Calculated properties

With r²SCAN, we obtain for a neutral V_{Rh} center in tetragonal Ca2Ge4Pd3Rh (P-4m2, #115) (40-atom cell) a mean outward relaxation of the nearest neighbours around the defect of -0.033 Å and a maximum atomic displacement in the host lattice of 0.084 Å.
With r²SCAN, we obtain for a Te_{As} center in hexagonal AsBiK4Na2 (P-6m2, #187) (1 in 4) (remark: doubtful) a net spin magnetic moment per cell of 0.251 μ_B and a maximum site-projected spin moment of 0.008 μ_B.
Calculations on tetragonal ordered AlP0.5As0.5 (I-42d, #122) with PET-MAD-S 1.6 (machine-learned potential) yield a Voigt–Reuss–Hill shear modulus of 43.66 GPa, a Young's modulus (Voigt–Reuss–Hill average) of 109.1 GPa, an elastic stiffness coefficient c11 of 111.6 GPa, an elastic stiffness coefficient c12 of 53.13 GPa, an elastic stiffness coefficient c13 of 52.91 GPa and an elastic stiffness coefficient c33 of 111.7 GPa.
With r2SCAN+D3(BJ), we obtain for an atomically thin sheet of monoclinic BiSb3SeTe5 (Cm, #8) (1 layer) a heat of formation of -0.12 eV/atom.
Calculations on Si substituting for P (site 1 of 6) in In4Ga3P6As (R3m) (1 in 18) with HSE06 (remark: doubtful: it includes the strain energy of another functional's geometry) yield a substitutional energy of 1.81 eV.
Calculations on a (10-11)-oriented surface of rhombohedral Pd3S2 (R32, #155) (13.1 Å film) with r2SCAN+SOC (remark: doubtful: it includes the strain energy of another functional's geometry) yield a surface energy of 0.61 J/m2.
With LDA, we obtain for Mg6Bi2N (Fm-3m) a cell volume per atom of 19.9 Å3/atom.
With PBEsol, we obtain for orthorhombic CuIr4Pd3 (C222, #21) a heat of formation of 0.12 eV/atom.
Calculations on rhombohedral Se8Zr5 (R-3m, #166) with BLYP yield a mean density of states in a window of roughly ±0.4 eV centred on E_F of 0.459 states/eV per atom.
Calculations on a neutral V_{Se} center (next to 3 Cu and 1 Si) in orthorhombic Cu2Se3Si (Imm2, #44) (30-atom cell) with r²SCAN yield a mean outward relaxation of the nearest neighbours around the defect of -0.713 Å and a maximum atomic displacement in the host lattice of 1.187 Å.
Calculations on a neutral Cd-on-Zn antisite (site 1 of 4) in CdZn4S5 (Cm) (30-atom cell, from the pure elements) with HSE06 yield an E_form of 0.48 eV.
Calculations on a Na_{Ca} center in cubic CaGa2O4 (Fd-3m, #227) (1 in 4) with PBEsol yield a net spin magnetic moment per cell of 1 μ_B and a maximum site-projected spin moment of 0.180 μ_B.